{"formula": "reactant-side complex (gas-phase protolysis, ScCl2F + HF → ScClF2 + HCl)", "case": "multiplicity = 1", "xc": "PBE0-D3(BJ)//ωB97X-D3(BJ)", "remark": "not checked against measurements", "ΔH(298 K) relative to separated reactants [kJ mol⁻¹]": -75.7}
{"formula": "Ti-N bond-breaking reaction in wet etching of an oxidized titanium nitride surface (modeled as the cluster Ti(OH)3-NH2) by aqueous H3PO4", "case": "3 additional explicit waters, etchant concentration 1 mol/L, via initial coordination of the entering group to the metal", "xc": "PBE0-D3(BJ)/SMD//B3LYP-D4", "remark": "this method missed its lab check; the change with temperature is unreliable; the metal has fewer neighbors than in many solids, so may react far more easily than its film; the metal may hold too few waters; ωB97M-V's barriers on metals are below measured ones", "decadic logarithm of the Eyring–Polanyi rate per bond in s⁻¹ at 80 °C with etchant at 1 mol dm⁻³": 5.8, "decadic logarithm of the Eyring–Polanyi rate per bond in s⁻¹ at 160 °C with etchant at 1 mol dm⁻³": 7.3}
{"formula": "w-AlN", "case": "substitutional carbon impurity at the aluminum site, μ_tot(q = 0) = 1 μB, μ_tot(q = -1) = 0 μB", "xc": "DD-r2SCAN + one-dimensional multiphonon theory with HSE06 coupling", "remark": "such values missed their lab check badly, and real capture can be far faster", "direct MPE electron capture cross section at room temperature (initial charge 0) [cm²]": 4.1e-15}
{"formula": "Ta2C", "sg": "No. 164", "case": "interstitial titanium", "xc": "r2SCAN meta-GGA", "remark": "not checked against measurements; a lower, disordered structure isn't counted", "solution energy of Ti relative to bulk Ti [eV]": 7.03}
{"formula": "amorphous In-Ga oxide (In:Ga = 1:5)", "case": "O atom (neighbours Ga at 1.82 Å (which has 4 O), In at 2.12 Å (6 O), In at 2.20 Å (6 O)), defect-free, quenched sample 7, 1 eV broadening, energy scale calibrated to ZnO's measured peak", "xc": "r2SCAN with a full core hole", "remark": "not checked against measurements; a learned potential made the glass", "cross section at the 1st of 4 maxima in the O K-edge NEXAFS spectrum [Mb]": 1.14, "O K-edge XANES peak height (absolute cross section, 2nd of 4 peaks) [Mb]": 0.96, "σ_peak (O K-edge XAS, peak 3 of 4) [Mb]": 0.73, "O K-edge absorption cross section at the 4th of 4 peaks [Mb]": 0.43}
{"formula": "amorphous In-Zn oxide (In:Zn = 1:2)", "case": "O atom (bonded to 2 In and 2 Zn; 3.86 Å from the defect) at interstitial H (charge +1; as a hydroxyl; nearest metals Zn at 2.4 Å, Zn at 2.4 Å, Zn at 2.5 Å, Zn at 2.6 Å and In at 2.6 Å)", "xc": "HSE06 on r2SCAN geometries", "remark": "such values missed their lab check; a learned potential made the glass", "C_Q(¹⁷O) [MHz]": 2.55}
{"formula": "vacant O site near the amorphous SiO2/monolayer MoS2 interface", "case": "8.0 Å into the amorphous SiO2 from interface 1, total charge 0, reaction: Si-Si + H2O → Si-OH + H-Si", "xc": "r2SCAN+rVV10", "remark": "one path at one site in one model; may include a change elsewhere in the stack; not checked against measurements", "E_IS − E(site⁰) − E(H2O, gas) [eV]": -0.06, "TS energy referenced to the separated reactants, neutral site and gas-phase H2O [eV]": 0.85, "energy of the final state with respect to the neutral site plus free H2O [eV]": -2.14}
{"formula": "zircon-type ZrSiO4", "case": "substitutional rhodium impurity at the zirconium site", "xc": "HSE06 hybrid DFT", "zero-phonon line for electron capture in charge state 0 [eV]": 4.77, "reorganization energy for electron capture by the q = 0 defect [eV]": 0.87, "avg. phonon energy (e⁻ capture at q = 0) [meV]": 97, "lower bound on the electron–phonon coupling strength (Huang–Rhys S) for electron capture at defect charge 0": 9.0, "classical barrier height E_b for radiationless electron capture at defect charge 0 [eV]": 4.37, "photoluminescence peak energy for radiative recombination of a conduction-band electron with the defect in charge state 0 [eV]": 3.90}
{"formula": "freestanding (111)-oriented monoclinic HfO2 (P21/c) thin film with a thickness of 6 cation layers", "case": "unpassivated, 49 Å² surface cell containing 2 Y_Hf and 1 oxygen vacancy, dopants mid-slab", "xc": "one-shot HSE06 on r2SCAN+rVV10 orbitals and geometries", "remark": "not checked against measurements", "dopant formation energy with bixbyite Y2O3 as source and monoclinic HfO2 as sink [eV per Y]": 0.704}
{"formula": "In-Ga-Zn oxide (amorphous, 5:1:3 metal atomic ratio)", "case": "O atom (bonded to 2 In and 2 Zn; 3.04 Å from the defect) at interstitial H (charge +1; as a hydroxyl; nearest metals In at 2.6 Å, In at 2.6 Å, In at 2.7 Å, In at 2.7 Å and In at 2.8 Å)", "xc": "r2SCAN meta-GGA", "remark": "not checked against measurements; a learned potential made the glass; without the cell's charged background, about 0.2 eV higher per unit of positive charge; with the core hole its sign may differ", "initial-state O 1s core-level binding energy shift relative to the O average in the defect-free film [eV]": 0.29, "initial-state contribution to the O 1s binding energy shift, referenced to the same atom with no defect present [eV]": -0.01}
{"formula": "added Sn atom in a-W36Si14N50", "case": "largest interstitial voids as initial sites, relaxed, arithmetic mean over sites", "xc": "r2SCAN meta-GGA", "remark": "a learned potential made the glass", "Bader partial charge of tin at rest, not at the saddle point [e]": 1.02, "Bader volume of Sn at rest [Å^3]": 19.0, "on-site magnetic moment of tin in its relaxed configuration [μ_B]": 0, "first-neighbour distance of the Sn atom at its local energy minimum [Å]": 2.22}
{"formula": "a free-standing (101) film of 8 cation layers cut from polar orthorhombic (Pca21) Hf0.5Zr0.5O2", "case": "polar axis c, Hf and Zr in alternate planes, at +3% biaxial strain, with 1 × (OH⁻ added on the positive face and H⁺ added on the negative face) per 39 Å² cell", "xc": "PBEsol on r2SCAN+rVV10 geometries", "remark": "not checked against measurements; includes the effect of the field from its faces' net charge; the bare film is only metastable", "total-energy change per pair of compensating surface charges, relative to the bare film, with H2O consumed (negative if favored) [eV]": -2.251}
{"formula": "ZnO (space group P63mc) with 1.39% I occupancy of the O sites (5.9×10²⁰ I atoms per cm³)", "case": "neutral dopants in a periodic supercell, undoped r2SCAN lattice parameters", "xc": "r2SCAN meta-GGA", "remark": "not checked against measurements", "spin-orbit-induced change in the band-filling energy E_F − E_c of the undoped host at equivalent rigid-band electron doping [eV]": 0.000}
{"formula": "gas-phase dissociative ionization e⁻ + CoF(iPr-amd) → Co(iPr-amd) + F⁺ + 2 e⁻", "case": "iPr-amd: N,N'-diisopropylacetamidinato", "xc": "B2GP-PLYP-D3(BJ)//ωB97X-D3(BJ)", "remark": "not checked against measurements; spin-contaminated; an electronic state is unsure", "0 K thermochemical limit for the reaction [eV]": 23.39}
{"formula": "Nb_Ga-substituted α-Ga2O3 (R-3c) at an Nb fraction of 1.56% on the Ga site, 6.5×10²⁰ cm⁻³", "case": "periodic neutral impurities, r2SCAN lattice of the undoped host, spin-orbit coupling neglected", "xc": "LAK on r2SCAN geometries", "remark": "not checked against measurements; dopant states pin the Fermi level, so the carrier count is an estimate", "change in VBM energy due to doping, with the host atom cores as reference [eV]": -0.017, "fraction of spectral weight preserved at the valence band edge [%]": 98, "projection of the VBM state onto Nb [%]": 0.1, "exchange splitting of the valence band maximum (minority minus majority spin) [eV]": 0.003, "host-core-aligned shift of the conduction band minimum (CBM) with doping [eV]": 0.053, "spectral weight retained by the conduction band edge [%]": 98}
{"formula": "hexagonal GaN", "case": "pair made of a missing nitrogen atom and a substitutional germanium impurity at the gallium site, charge +1, spin 1/2, about C3v symmetry, nucleus: Ga with 3 N at 1.94 Å, 3.19 Å from the atom with the most spin, mean of 3 alike", "xc": "DD-PBE0 on HSE06 geometries", "e²qQ/h for ⁶⁹Ga [MHz]": 45.0, "Voronoi spin population of the atom [electrons]": 0.088}
{"formula": "alpha-quartz SiO2", "sg": "No. 154", "case": "substitutional technetium impurity at the silicon site, charge 0, spin 1/2, about C2 symmetry, nucleus: Si with 4 O at 1.61 to 1.62 Å, 3.16 Å from the atom with the most spin, mean of 2 alike", "xc": "DD-PBE0 on HSE06 geometries", "remark": "the ground state is unsure; the isotropic part lacks core polarization", "isotropic hyperfine constant a(²⁹Si) [MHz]": -17.1, "axial spin-dipolar term b of the ²⁹Si A-tensor (A∥ = a_iso + 2b) [MHz]": -1.66}
{"formula": "the second transition state in the aqueous cleavage of the Si-O bond of Si(OH)3-OSi(OH)2F (a cluster model of SiO2) by F⁻", "case": "3 further explicit waters, etchant at 1 mol/L, associative path; at this point: Si-O breaks", "xc": "ωB97M-V/SMD//B3LYP-D4", "Wiberg index of the scissile Si–O bond to the leaving group": 0.19, "partial charge on the central Si from IAO population analysis [e]": 1.95, "IAO partial charge of the leaving oxygen atom [e]": -1.07}
{"formula": "hydroxylated monoclinic HfO2(-111), with 2.3 terminal OH and 2.3 bridging OH per nm²", "case": "C atom (bonded to 3 H and N; one of 8 alike) of intact adsorbed Sn(NMe2)4, coverage 0.76 per nm²", "xc": "HSE06 ΔSCF on r2SCAN+rVV10 geometries", "remark": "its lab check passed, but had no case like this; at best metastable, as a reacted form is lower", "E_B(C 1s) (adsorbate-free surface E_vac = 0, calibrated to one experimental line) [eV]": 290.44}
{"formula": "Ru-site Co at the commensurate RuAl(110)/3C-SiC(111) heterointerface, Si-terminated on the SiC side", "case": "lowest-energy site, one solute atom per 1.64 nm², 13:20 surface unit cell match, twist angle 16.1°, SiC strain 0.8% and -1.3%", "xc": "r2SCAN meta-GGA", "remark": "an idealized interface, with no sites tried inside the SiC", "r_min(Co–Si) measured from the solute [Å]": 2.42, "r_min(Co–Al) measured from the solute [Å]": 2.56, "r_min(Co–Ru) measured from the solute [Å]": 2.69, "r_min(Co–C) measured from the solute [Å]": 3.18, "Bader charge of the cobalt solute [e]": -0.69, "magnetic moment of the Co solute (Hirshfeld) [μ_B]": 1.51}
{"formula": "amorphous phase of TiO2", "case": "reaction Ti-O + H2S → Ti-SH + H-O of one molecule with one Ti-O bond, at a typical 2.17 Å bond making Ti–O–Ti angles of 102° and 112°, target Ti bonded to 6 O, leaving O to 3 Ti", "xc": "r2SCAN+rVV10", "remark": "this method missed its lab check on reaction energies; a learned potential made the glass; other bonds change too; the search is unsure in glasses with a metal; the attacked bond doesn't fully break; includes a lasting rearrangement of the glass", "E(product) − E(empty glass) − E(free molecule) [eV]": 2.01}
{"formula": "N_O defect near the interface between amorphous Al2O3 and the amorphous InGaZnO4 beneath it", "case": "site in the amorphous InGaZnO4 film, 2.7 Å off interface 2, bonds to 1 gallium, 2 indium and 1 zinc", "xc": "HSE06 hybrid DFT", "remark": "one site in one model; a metastable level; includes a wider rearrangement of the stack; this method missed its lab check", "thermodynamic charge-state transition energy (0/-1) measured from the valence band top of amorphous InGaZnO4 [eV]": 1.29, "trap level (0/-1) below E_C of a-InGaZnO4 [eV]": 1.33, "thermodynamic charge-state transition energy (0/-1) measured from the valence band top of amorphous Al2O3 [eV]": 1.19, "trap level (0/-1) below E_C of a-Al2O3 [eV]": 4.25}
{"formula": "Al(CH3CH(CH2)CH3)F2 adsorbed on Al/Ru-terminated RuAl(110)", "xc": "r2SCAN+rVV10//rev-vdW-DF2", "remark": "the same calculation in rev-vdW-DF2 missed its lab check; the slab's lower magnetic state isn't used", "ΔE_ads (negative for stable adsorption) [eV]": -2.21, "formation energy taking Al(s), CH4(g), HF(g) and H2(g) as the reference states [eV]": -2.05}
{"formula": "H/Si(100)-(2×1) with H-Si-Si-H dimers", "case": "etch step (*Si)2(*SiH)Si• + CH3Cl(g) → (*Si)2(*SiH)SiCl + CH3(g) (the dangling bond taking Cl from CH3Cl), 1.18 nm² slab model", "xc": "r2SCAN+rVV10", "remark": "its k-points omit Γ, so the gap may be too wide", "lowest unoccupied orbital energy ε_LUMO of the slab relative to E_vac (post-step, any volatile product removed) [eV]": -3.78}